Simulation summary

Within ωB97X-D3(BJ), the gas-phase oxidative addition Rh(C2H4)Cp + CH3CH2I → Rh(C2H4)(C2H5)CpI is found to have a d(C–I) of the broken bond in the product of 3.27 Å, a Mayer bond order of the broken C-I bond in the product of 0.03, a newly formed Rh–C bond distance in the product of 2.07 Å, a Mayer bond order of the product's new rhodium–carbon bond of 0.90, a newly formed Rh–I bond distance in the product of 2.63 Å and a Mayer bond order of the product's new rhodium–iodine bond of 0.88.
the transition state of the gas-phase oxidative addition CoCp(CO) + CH3CH2I → Co(C2H5)CpI(CO) (on the S = 0 spin surface) was studied in ωB97X-D3(BJ) (remark: spin-contaminated), where its C-I distance (breaking bond) equals 2.41 Å, its bond order (Mayer) of the C–I bond undergoing cleavage equals 0.63, its length of the forming Co–C bond equals 2.40 Å, its Mayer bond order between the bond-forming Co and C atoms equals 0.35, its length of the forming Co–I bond equals 2.52 Å and its Mayer bond order between the bond-forming Co and I atoms equals 0.66.